Simulation summary

[r2SCAN+rVV10] HfO2, tetragonal, S.G. P42/nmc, C on 1.56% of anion sites, compensating O vacancies on 1.56% of O sites, fully relaxed Hf32CO62 supercell (remark: the tetragonal cell is distorted, and is tetragonal only on average): average QTAIM atomic charge of Hf = 2.72 e, average QTAIM atomic charge of O = -1.37 e, average QTAIM atomic charge of C = -2.04 e
[r2SCAN+rVV10] P21/c monoclinic HfO2 in which S occupies 1.56% of the anion sites, fully relaxed Hf32O63S supercell: average QTAIM atomic charge of Hf = 2.71 e, average QTAIM atomic charge of O = -1.36 e, average QTAIM atomic charge of S = -1.16 e